Simulation summary

Task: estimate the LAK on r2SCAN geometries result for an O atom (bonded to 1 In, 1 Ga and 2 Zn; 3.56 Å from the defect) at an O vacancy (charge 0; the missing O was bonded to 1 In, 1 Ga and 2 Zn; nearest metals Ga at 1.8 Å, In at 2.3 Å, Zn at 2.5 Å, Zn at 2.5 Å and Zn at 3.2 Å) in amorphous form of InGaZnO4 (remark: such values missed their lab check; a learned potential made the glass).
Answer: nuclear quadrupole coupling constant C_Q of ¹⁷O -2.09 MHz